First-principles data

Calculations on MgZn2Se2Te (Cm) with WC yield a mean atomic volume of 26.3 Å³ per atom.
With DFT-HSE06, we obtain for Hf2Ti2GeSi (P4mm) a stiffness matrix element C33 of 309.6 GPa, a stiffness matrix element C44 of 96.49 GPa and a Poisson's ratio (Voigt–Reuss–Hill average) of 0.268.
With DFT-PBEsol, we obtain for Li2Sr2PAs (P-6m2) (remark: without LO-TO splitting) a top zone-centre optical mode of 410 cm-1.
With PET-MAD-S 1.6 (machine-learned potential), we obtain for Ca4ZnCd3Si4 (Imm2) a maximum zone-centre vibrational frequency of the computational cell of 320.7 cm-1.
Calculations on Ca2Rh3Al (R-3m) with OFR2 (remark: doubtful: it includes the strain energy of another functional's geometry) yield a formation enthalpy of -0.59 eV atom⁻¹.
Calculations on Pd5InSe (P4/mmm) with DFT (LDA) yield a mean density of states in a window of roughly ±0.2 eV centred on EF of 0.507 states/eV per atom.
With PBEsol+U, we obtain for MnTe (Cmc2_1) a calculated band-gap energy of 2.06 eV. In the lab, MnTe (NiAs type, P63/mmc) shows an optical gap of 1.3 eV (bulk, p-d transition).
With DFT-r2SCAN, we obtain for Zn8SeTe7 (P3m1) a lowest q = 0 optical phonon frequency ν_opt (minus sign if imaginary) of 21.36 cm-1.
With r2SCAN0, we obtain for Ag2O3 (Fdd2) (-3% biaxial strain in (100), no Poisson relaxation) a calculated band-gap energy of 2.88 eV.
With DFT-r2SCAN, we obtain for Co4Ni (Immm) (biaxially strained by +1.2% in the (100) plane) a mean density of states in a window of roughly ±0.2 eV centred on EF of 0.871 states/eV per atom, a spin polarization P close to the Fermi level of -68.29 %, a largest local spin magnetic moment μ_spin of 1.984 μB, an energy difference ΔE with respect to the unstrained lattice of 4.182 meV atom⁻¹ and a mean biaxial stress (tension positive) of 5.160 GPa.
With PET-MAD-S 1.6 (machine-learned potential), we obtain for RbSrRhF6 (P312) (remark: without LO-TO splitting) a top zone-centre optical mode of 513 cm-1.
With LDA+SOC, we obtain for Ag2CdI4 (I-42m) a mean atomic volume of 33.8 Å³ per atom.
With revTPSS, we obtain for Zn3SSeTe (Imm2) a mean atomic volume of 22.9 Å³ per atom.
Calculations on Pt8Cu2ZnHg (I4/mmm) with DFT-HSE06 yield a formation enthalpy of -0.19 eV atom⁻¹.
With TM, we obtain for Be3ZnS2Se2 (R3m) (biaxially strained by -3% in the (0001) plane) a mean atomic volume of 16.0 Å³ per atom.
With r2SCAN+rVV10, we obtain for Mg2Cd2ZnSe5 (Imm2) a formation enthalpy of -1.02 eV atom⁻¹.